r2SCAN gives B11 ZrAg in P4/nmm, tetragonal an ω<sub>p</sub> of 4.5 eV, a ⟨v_F²⟩^(1/2) of 0.53 ×10⁶ m/s, a Fermi-level density of states g(E<sub>F</sub>) summed over spin of 0.55 per eV per atom, an electron–phonon coupling constant λ of 0.28, a transport electron-phonon coupling constant of 0.29 and a phonon energy at which the cumulative transport electron-phonon coupling reaches half its total of 15 meV.
HSE06 + SOC predicts that electron transport in Mg<sub>2</sub>SnS<sub>4</sub> in Pnma, orthorhombic has a max. power factor/τ (T = 300 K) of 13 ×10¹⁰ W/(m K² s), a max. power factor/τ (T = 600 K) of 24 ×10¹⁰ W/(m K² s) and a max. power factor/τ (T = 900 K) of 30 ×10¹⁰ W/(m K² s).
r2SCAN and r2SCAN+rVV10 gives PdP2S6 in C2 (remark: signs depend on the cell's orientation) an ionic contribution to the Pockels coefficient r<sub>61</sub> of -0.11 pm/V, an ionic contribution to the Pockels coefficient r<sub>12</sub> of 0.08 pm/V, an ionic contribution to the Pockels coefficient r<sub>22</sub> of -0.03 pm/V, an ionic contribution to the Pockels coefficient r<sub>32</sub> of 0.14 pm/V, an ionic contribution to the Pockels coefficient r<sub>43</sub> of -0.02 pm/V and an ionic contribution to the Pockels coefficient r<sub>52</sub> of -0.01 pm/V.
HSE06 + SOC predicts that p-type conduction in BaPtS<sub>2</sub> in Cmcm, orthorhombic has a Seebeck coefficient α for a doping density of 1e+18/cm³ at 300 K of 633 μV/K, a Seebeck coefficient α for a doping density of 1e+19/cm³ at 300 K of 435 μV/K, a Seebeck coefficient α for a doping density of 1e+20/cm³ at 300 K of 238 μV/K and a Seebeck coefficient α for a doping density of 1e+21/cm³ at 300 K of 67 μV/K.
r2SCAN gives CuAlGeS<sub>4</sub> in I-4, tetragonal a calculated direct gap E<sub>g</sub>^dir of 2.26 eV.
r2SCAN+rVV10 predicts that Ge<sub>3</sub>Te<sub>2</sub>Se in P3m1, trigonal has a highest phonon frequency ω<sub>max</sub> of 193 1/cm, a DOS-weighted average phonon frequency ω<sub>av</sub> of 110 1/cm, a θ<sub>D</sub> (from mean phonon frequency) of 211 K, a largest gap in the vibrational density of states (VDOS) of 0 1/cm, a zero-point vibrational energy (ZPVE) of 20.4 meV per atom and a c<sub>v</sub> at 298 K of 0.264 J/g·K.
r2SCAN gives Zn<sub>2</sub>(BO<sub>3</sub>)(OH) in P2<sub>1</sub>, monoclinic a frequency of the highest polar LO mode of 3554 1/cm.
r2SCAN+rVV10 gives ordered Sn<sub>0.5</sub>Ge<sub>0.5</sub>Se in Pmn2<sub>1</sub>, orthorhombic (at 300 K) a frequency below which phonons contribute 50% of κ<sub>L</sub> of 44 1/cm and a frequency below which phonons contribute 90% of κ<sub>L</sub> of 101 1/cm.
r2SCAN+rVV10 predicts that potassium triselenide (K<sub>2</sub>Se<sub>3</sub>) in Cmc2<sub>1</sub>, orthorhombic (at 300 K) has a third-order anharmonic force in classically sampled thermal configurations as a percent of the harmonic force of 27, a four-phonon percentage of the total scattering rate of heat-carrying phonons of 9 and a percentage contribution of tunneling to thermal conductivity of 14.
r2SCAN+U gives BaFe2O4 in Cmc21 a root-mean-square displacement of Ba along one axis at 298 K of 0.096 angstrom, a root-mean-square displacement of Fe along one axis at 298 K of 0.083 angstrom and a root-mean-square displacement of O along one axis at 298 K of 0.110 angstrom.
HSE06 + SOC gives p-type conduction in CuZn<sub>2</sub>AlSe<sub>4</sub> in I-42m, tetragonal a max. power factor/τ (T = 300 K) of 10 ×10¹⁰ W/(m K² s), a max. power factor/τ (T = 600 K) of 35 ×10¹⁰ W/(m K² s) and a max. power factor/τ (T = 900 K) of 59 ×10¹⁰ W/(m K² s).
r2SCAN gives Gd<sub>2</sub>W<sub>2</sub>O<sub>9</sub> in P2<sub>1</sub>/c, monoclinic an average phonon frequency of the Gd atoms of 123 1/cm, an average phonon frequency of the W atoms of 199 1/cm and an average phonon frequency of the O atoms of 458 1/cm.
r2SCAN+rVV10 gives magnesium thioaluminate (MgAl<sub>2</sub>S<sub>4</sub>) in R-3m, rhombohedral (at 300 K) a frequency below which phonons contribute 50% of κ<sub>L</sub> in 100 nm grains of 116 1/cm and a frequency below which phonons contribute 90% of κ<sub>L</sub> in 100 nm grains of 192 1/cm.
r2SCAN gives Cs3SiF7 in P4/mbm a frequency of the most intense IR-active phonon of 706 1/cm, an IR intensity of the most intense mode of 1160 km/mol, an IR intensity summed over all modes of 2739 km/mol and a frequency of the highest polar LO mode of 765 1/cm.
r2SCAN predicts that TlYbS<sub>2</sub> in R-3m, rhombohedral (remark: without LO-TO splitting) has a highest Γ-point phonon frequency of 247 1/cm.
r2SCAN predicts that C15 CuBe<sub>2</sub> has an electrical resistivity at 300 K of 4.8 micro-ohm cm.